Simulation summary

According to BEEF-vdW, PtCaBa in P4/nmm (remark: doubtful) has a density of states within about 0.2 eV of the Fermi level of 0.527 states/eV per atom.
At the DFT-PBEsol level, a (010)-oriented film of V2NiSe4 (t ≈ 8 Å, outermost Se atoms replaced with Te) shows a density of states within about 0.2 eV of the Fermi level of 0.750 states/eV per atom, a spin polarisation near the Fermi level of 6.05 % and a largest spin moment on one atom of 0.992 μB.
At the DFT-r2SCAN level, Al2Au3 in R-3m shows a density of states within about 0.2 eV of the Fermi level of 0.299 states/eV per atom.
At the DFT-r2SCAN level, the (100) surface of RuNiGeSi in P21 (9.3 Å film) shows a density of states within about 0.2 eV of the Fermi level of 0.535 states/eV per atom.
At the AM05 level, the (100) surface plane of Ni5Pd4Fe4 in I4/m (9.4 Å thick) shows a density of states within about 0.2 eV of the Fermi level of 0.851 states/eV per atom, a spin polarisation near the Fermi level of -64.72 % and a largest spin moment on one atom of 3.162 μB.
According to DFT (LDA), a (001)-oriented film of strontium monogermanide (t ≈ 10 Å, outermost Sr atoms replaced with Ba) has a density of states within about 0.2 eV of the Fermi level of 0.642 states/eV per atom.
According to DFT-HSE06, the (010) surface plane of Sc6Se5S in C2/m (11.4 Å thick) has a density of states within about 0.2 eV of the Fermi level of 0.172 states/eV per atom.
At the DFT-HSE06 level, SnTi4C2P in P-6m2 shows a density of states within about 0.2 eV of the Fermi level of 0.239 states/eV per atom.
At the DFT (LDA) level, the (001) surface plane of neptunium dodecaboride in Fm-3m (11.1 Å thick) shows a density of states within about 0.2 eV of the Fermi level of 0.631 states/eV per atom, a spin polarisation near the Fermi level of 36.72 % and a largest spin moment on one atom of 2.860 μB.
At the r2SCAN+D3(BJ)-ATM level, the (11-20) surface plane of ordered Zr0.5Ti0.5NbN2 in P3m1 (7.5 Å thick) shows a density of states within about 0.2 eV of the Fermi level of 0.526 states/eV per atom.
At the HISS+SOC level, the (110) surface of Ba2SrCa in P4mm (10.1 Å film) shows a density of states within about 0.2 eV of the Fermi level of 1.209 states/eV per atom.
At the DFT-HSE06 level, the (010) surface plane of Co3Fe2Mn in Cmmm (12.0 Å thick) shows a density of states within about 0.2 eV of the Fermi level of 0.322 states/eV per atom, a spin polarisation near the Fermi level of -10.73 % and a largest spin moment on one atom of 4.189 μB.
At the PBEsol+SOC level, MnNiSn in F-43m shows a density of states within about 0.2 eV of the Fermi level of 0.640 states/eV per atom, a largest spin moment on one atom of 3.422 μB and a largest orbital moment on one atom, in size of 0.019 μB.
At the OFR2 level, a (001) film of ScIrAl2 (about 14 Å thick (on the ordered crystal's own axes), with Ga for the outermost Al) shows a density of states within about 0.2 eV of the Fermi level of 0.542 states/eV per atom.
At the DFT (LDA) level, the (100) surface plane of IrMnCaGe2 in I-4m2 (6.0 Å thick) shows a density of states within about 0.2 eV of the Fermi level of 0.541 states/eV per atom, a spin polarisation near the Fermi level of -4.82 % and a largest spin moment on one atom of 3.460 μB.
At the DFT-PBEsol level, the (110) surface of AuInSb in F-43m (9.4 Å film) (remark: doubtful) shows a density of states within about 0.2 eV of the Fermi level of 0.515 states/eV per atom.